DFT results

hexagonal Cs2F6FeNa (R-3m); HSE06; computed band gap 5.21 eV
CrB-type niobium monoboride (Cmcm); r²SCAN; optical absorption per unit volume of a small spherical particle in water between 400 and 700 nm 14 μm²/μm³; optical absorption per unit volume of a small spherical particle in water between 700 and 1350 nm 4.6 μm²/μm³
Cu2TiZr3 (P4mm); r²SCAN; number of interstitial electrons per formula unit 0.21
Bi2MgMnS4Br2 (C2/m); HSE06; computed band gap 2.49 eV